Computed values

| Crystal | Space group | Case | Functional | Remark | Surface energy per unit area [J/m²] |
|---|---|---|---|---|---|
| Ga2 O6 Sr3(110) | P21 | - | r2SCAN | - | 0.80 |
| Y2MgSe4 spinel(100) | - | - | r2SCAN | - | 0.55 |
| Al1 Ba3 O5(100) | I4/mcm | - | r2SCAN+rVV10 | - | 0.90 |
| Y3Al4 | Immm | (112) surface | r2SCAN | - | 1.15 |
| MnNbSe5 | P21/m | (201) surface | r2SCAN+rVV10 | - | 0.30 |
| N3 V32(001) | P2/m | - | r2SCAN | - | 2.74 |
| N2 Zr5(010) | C2/c | - | r2SCAN | - | 2.09 |
| LTO lanthanum copper oxide(100) | - | - | r2SCAN | - | 1.01 |
| Mg1 Pt2 Sc3(011) | Pmc21 | - | r2SCAN | - | 1.26 |
| TiV2O6 | Cm | (010) surface | r2SCAN+U | - | 0.84 |
| Al1 O5 Sr1 Ta1(100) | C2/c | - | r2SCAN | - | 1.15 |
| Sb1 Te6 Tl9(103) | I4 | - | r2SCAN+rVV10 | - | 0.35 |
| O2 Sr1 Y2(103) | I4/mmm | - | r2SCAN+rVV10 | - | 0.72 |
| Ca1 Si1 Zn1(10-11) | P-6m2 | - | r2SCAN | - | 1.02 |
| Ba1 Ge3 O9 Zr1(11-20) | P-6c2 | - | r2SCAN | - | 1.23 |
| Ga1 In1 S4 Zn1(121) | I-4 | - | r2SCAN | may be polar | 0.62 |
| Y3Ni19B10 | C2/m | (20-1) surface, no spin | r2SCAN | - | 2.30 |
| PrB12 (praseodymium dodecaboride) | Fm-3m | (311) surface | r2SCAN | - | 2.50 |
| Sc5 Se5 Te1(101) | C2/m | - | r2SCAN | - | 0.46 |
| C1 Ga4 N3 Zr8(10-12) | P-3m1 | - | r2SCAN | - | 1.82 |
| Rh1 Sb1 Se1(100) | P213 | - | r2SCAN | - | 0.98 |
| La8Sc7VO24 | P-1 | (1-10) surface | r2SCAN | - | 1.27 |
| Al1 Cu1 Ti1(213) | Amm2 | - | r2SCAN | - | 1.95 |
| Ac2TeSe | R-3m | (10-14) surface | r2SCAN+rVV10 | - | 0.64 |